Calculated properties

formula, symmetry, system, method, remark, result
"HF/4H-SiC(11-20) at 11.2 HF nm⁻², from the clean surface", -, "removal of one surface atom as SiF4(g), periodic surface cell, 1.07 nm² in area", r2SCAN+rVV10, "not checked against measurements; a rebuilt layer, which a real surface needn't reach; an upper bound", "removal energy (at the easiest site found, with any ligands taken from the surface) 2.98 eV"
amorphous Ga-Zn oxide (Ga:Zn = 2:1), -, "O atom (neighbours Ga at 1.83 Å (which has 4 O), Ga at 1.86 Å (3 O), Zn at 2.09 Å (5 O); 3.73 Å from the defect) at an O vacancy holding one H (charge 0; as H on metal; the missing O was bonded to 2 Ga and 1 Zn; nearest metals Ga at 1.8 Å, Ga at 2.0 Å, Zn at 2.4 Å, Ga at 3.6 Å and Ga at 3.6 Å)", r2SCAN, not checked against measurements; a learned potential made the glass; it may ionize in a larger cell; this form is never the stable one in HSE06, isotropic ¹⁷O hyperfine coupling -84.0 MHz; principal ¹⁷O hyperfine value (smallest in size) -72.0 MHz; principal ¹⁷O hyperfine value (middle in size) -73.0 MHz; principal ¹⁷O hyperfine value (largest in size) -107 MHz
the reaction N2H4* → 2 NH2* on Mo(321) precovered with 10.8 F per nm², -, 1.11 nm² cell, r2SCAN+rVV10//rev-vdW-DF2, "the same calculation in rev-vdW-DF2 missed its lab check on clean surfaces' barriers; the layer rearranges into a higher form than its reference, and a lower one may exist", activation barrier from the adsorbed reactant 0.91 eV
wurtzite AlN, P63mc, "O on N's site next to O on N's site, charge -2, C1 symmetry, atom: the defect's O with the shorter distance to its nearest Al, with 3 Al as neighbours", r2SCAN, -, "single-atom (Einstein) wavenumber (stiffest axis, with all other atoms held) 794 cm-1; single-atom (Einstein) wavenumber (middle axis, with all other atoms held) 602 cm-1; single-atom (Einstein) wavenumber (softest axis, with all other atoms held) 277 cm-1"
wurtzite GaN with Ca on 12.5% of the cation sites and Ge on 12.5% of the cation sites, -, "stress-free, one quasi-random Ga36Ca6Ge6N48 cell", LDA, not checked against measurements, static permittivity perpendicular to c (at fixed strain) 10.67; static permittivity along c (at fixed strain) 11.46
rutile-type TiO2 with 1 Lu on the Ti sublattice and 1 F on the O sublattice per 16-formula-unit cell, -, "most stable of the configurations tested, unstressed, monoclinic Cm, axes as in ideal rutile with a ≤ b", PBEsol on r2SCAN+rVV10 geometries, this method missed its lab check; the rutile cell can't hold a distortion that may lower it, optical permittivity along a 6.84; optical permittivity along b 6.84; optical permittivity along c 8.17
"HF-covered tetragonal SrTiO3(001), SrO-terminated, at 0.8 HF per nm², starting from the bare surface", -, "periodic surface cell, 1.21 nm² in area", HSE06//r2SCAN+rVV10, -, highest occupied level of the slab's upper half (relative to vacuum) -5.31 eV; lowest unoccupied level of the slab's upper half (relative to vacuum) -1.67 eV
dissociation of adsorbed RuF₅ into adsorbed RuF₄ and F on Zn-precovered Ru(0001) (15.7 Zn atoms per nm²), -, cell cross-section 1.02 nm^2, rev-vdW-DF2, -, Ru-F distance in the transition state (breaking bond) 1.99 Å; magnitude of the transition state's imaginary frequency (rigid slab) 36 cm-1; net Bader charge on the adsorbate in the transition state -1.86 e; zero-point correction to the forward barrier 0.02 eV